First-principles data

compound, symmetry, case, theory, remark, electron affinity [eV]
SnPtS2Se2, -, 2D sheet, HISS+SOC, "doubtful: the step to a band edge, which was taken from another method's bands, may not hold here", 4.48
HfTi2SiO8, Imm2, "(010) surface plane, d_slab = 9.7 Å", TM, -, 5.55
GeSbTe, Pnna, "2D sheet, 1 ML", TASK, -, 3.26
BeCd3S4, I-42m, "(100) surface plane, d_slab = 8.4 Å", LDA, -, 5.58
In2Ga2AlSb5, I-4m2, "(100) surface plane, d_slab = 4.4 Å", HSE12s, -, 3.81
AlB2N3, -, 2D sheet, r2SCAN+D3(BJ)-ATM, -, 1.28
ZrF4 (zirconium(IV) fluoride), P2_1/c, "(001) surface plane, d_slab = 3.8 Å", WC, -, 5.17
ordered CdSe0.5Te0.5, Pmn2_1, "(110) surface plane, d_slab = 8.0 Å", r²SCAN, -, 4.32
ordered InAs0.4Sb0.6, Cm, "(010) surface plane, d_slab = 9.0 Å", PBEsol, -, 3.90
RaTe (radium telluride), -, "(110)-oriented slab, approximately 13 Å thick, with Sr on the outermost Ra sites", HSE06, -, 2.64
ScInZnSe3, Cmcm, "(110) surface plane, d_slab = 3.7 Å", vdW-DF, -, 3.63
MgSn7O8, Amm2, "sheet, 2 layers", LDA, doubtful, 2.94
HfZrSnS6, R3, "2D sheet, number of layers: 2", optB88-vdW, -, 6.13
Al2Ge2O7, C2/c, "(001) surface, 4.6 Å film", PBEsol, -, 3.42
TaIrO4, C2/m, "(100) surface, 5.9 Å film", r2SCAN+D3(BJ)-ATM, -, 5.25
Bi2Se2Te, R3m, "2D sheet, 1 ML", TASK, doubtful, 3.87
NiTa2O6, P42/mnm, "(001) surface, 18.0 Å film", PBEsol, -, 5.94
K3CrH6, Fm-3m, "(110) surface plane, d_slab = 11.9 Å", HSE06, -, 1.37
Zr2N2O, C2/m, "(100) surface plane, d_slab = 9.5 Å", HSE06, -, 2.29
CsBi2F7, Cmmm, "(100) surface plane, d_slab = 7.3 Å", PBEsol, -, 2.82
NaBa2RuO6, Fm-3m, "(110) surface plane, d_slab = 8.7 Å", HSE06, doubtful, 5.29
LiRhS2, P-3m1, "(10-10) surface plane, d_slab = 9.3 Å", SCAN, -, 5.31
InNiF6, R-3, "(10-10) surface plane, d_slab = 7.3 Å", HSE06, doubtful: this k-mesh is coarse for a metal, 8.03
ordered Cd0.4Zn0.6Se, I-4m2, "(100) surface plane, d_slab = 8.2 Å", r²SCAN, -, 3.93